First-principles data

At the LDA level, As$_{2}$In$_{3}$P in Imm2 (remark: doubtful) shows a G$_{VRH}$ of 27.46 GPa, a Young's modulus (Voigt–Reuss–Hill average) of 71.94 GPa, a Poisson's ratio (Voigt–Reuss–Hill average) of 0.310, an empirical-model Hv of 4.147 GPa, a polycrystalline longitudinal elastic wave velocity v$_{l}$ of 4.278 km s⁻¹ and a transverse wave speed c$_{T}$ in a polycrystalline solid of 2.246 km s⁻¹. At the PBE+D3 level, HINaRb in P4mm shows an average volume per atom of 33.8 Å³/atom. At the GGA-PBEsol level, As$_{2}$Ga$_{3}$P in P6$_{3}$mc ((10$\bar{1}$0) in-plane biaxial strain of +0.8%) shows an average volume per atom of 22.0 Å³/atom. At the LDA level, ordered Cd$_{0.5}$Zn$_{0.5}$O in P3m1 ((0001) in-plane biaxial strain of +2.25%) shows a lowest q = 0 optical phonon frequency ν$_{opt}$ (minus sign if imaginary) of 55.41 1/cm. At the GGA-PBEsol level, ordered LiTa$_{0.5}$Nb$_{0.5}$O$_{3}$ in R3 (uniaxially strained by -1.6% along [0001]) (remark: doubtful) shows a conduction-band effective mass of 1.34 m_e. At the PET-MAD-S 1.6 (machine-learned potential) level, cesium lithium chromate (CsLiCrO$_{4}$) in F$\bar{4}$3m (remark: without LO-TO splitting) shows a top zone-centre optical mode of 914 1/cm. At the PET-MAD-S 1.6 (machine-learned potential) level, CHfSiW in R3m ((0001) in-plane biaxial strain of +0.8%) shows an average volume per atom of 14.2 Å³/atom. According to GGA-PBE, GeTl$_{3}$ in P6$_{3}$/mmc (remark: doubtful: it relaxed to a cell whose proportions differ from the given one's by over 8%) has an average volume per atom of 29.0 Å³/atom. At the GGA-PBE level, LiInS2 in Pmmm shows a formation energy per atom of -0.59 eV per atom. According to r²SCAN, Li$_{2}$MgPb in Fm$\bar{3}$m (using the Li$_{2}$CdPb cell parameters) has a D(E) averaged from about 0.2 eV below to about 0.2 eV above E$_{F}$ of 0.227 states/eV per atom and an average electron speed at the Fermi level of 8.745 10⁵ m/s. According to HSE, ordered CdS$_{0.5}$Te$_{0.5}$ in R3m has a calculated minimum direct band gap of 0.917 eV. At the PET-OMat-S (machine-learned potential) level, a sheet of MoSe$_{3}$TaTe (under an in-plane biaxial strain of +1%) shows an E$_{strain}$ of 2.050 meV per atom and an average in-plane stress σ$_{2D}$ (+ tensile, − compressive) of 0.958 N/m. At the GGA-PBE level, Ir$_{2}$MgSn in Fm$\bar{3}$m shows a formation energy per atom of -0.32 eV per atom. At the GGA-PBE level, CoMnNi$_{6}$ in Pmm2 (uniaxially strained by +1.5% along [001]) shows a D(E) averaged from about 0.2 eV below to about 0.2 eV above E$_{F}$ of 1.173 states/eV per atom, an electron spin polarization in an energy window around E$_{F}$ of -63.90 %, a largest local spin magnetic moment μ$_{spin}$ of 3.245 Bohr magnetons, an E$_{strain}$ of 1.678 meV per atom and a uniaxial tensile stress (negative in compression) of 3.336 GPa. At the GGA-PBEsol level, Sc3In2N5 in R-3m (-3.6% uniaxial strain along [0001]) shows a reciprocal of the direction-averaged inverse hole effective mass of 0.590 m_e, an E$_{strain}$ of 16.05 meV per atom and a uniaxial tensile stress (negative in compression) of -11.78 GPa. According to GGA-PBE, B2 CuSc has a D(E) averaged from about 0.2 eV below to about 0.2 eV above E$_{F}$ of 0.712 states/eV per atom and an average electron speed at the Fermi level of 4.685 10⁵ m/s.